Calculations on LaPaO4 (I41/amd, tetragonal) with hybrid DFT (HSE06) yield a calculated smallest direct gap of 4.65 eV, a calculated band gap including spin-orbit coupling of 4.56 eV, a mass density of 8.68 g/cm³ and a decomposition energy (negative if stable) of 39 meV/atom.

With hybrid DFT (HSE06), we obtain for K2SiC (Fd-3m, cubic) a ΔE_f of 0.20 eV per atom.

Calculations on NaPb2Mn2V3O12 (C2/c, monoclinic) with r2SCAN+U yield a magnetic moment per atom of 0.00 μB per atom.

Calculations on the (10-12) face of AlGe2Si2As (P3m1, trigonal) with DFT (r2SCAN) (remark: may be polar) yield a γ_surf of 1.26 J/m^2.

With DFT (r2SCAN), we obtain for beta-BaB4O7 a ΔE_f of -2.81 eV per atom.

With r2SCAN+rVV10, we obtain for the (111) surface of KSbS2 (C2/c) a γ_surf of 0.32 J/m^2.

Calculations on GaTh3N5 (P4/ncc, tetragonal) with r2SCANh (remark: without LO-TO splitting) yield an ω_max(Γ) of 746 cm⁻¹.

With Boltzmann equation in r2SCAN, we obtain for Mg3V2O8 (R-3m) (temperature: 300) a directionally averaged lattice contribution to the thermal conductivity at 300 K (DFT, r2SCAN) of 9.1 W/m-K, a minimum principal component of κ_ph(300 K) from the BTE at the r²SCAN level of 8.46 W/m-K, a ratio of maximum to minimum directional lattice thermal conductivity at 300 K from the Boltzmann transport equation with the r2SCAN functional of 1.22, an average phonon broadening relative to mode frequency at 300 K from the BTE with the r2SCAN functional of 1.50 % and an off-diagonal share of the lattice thermal conductivity at 300 K from r2SCAN Boltzmann transport of 5.38 %.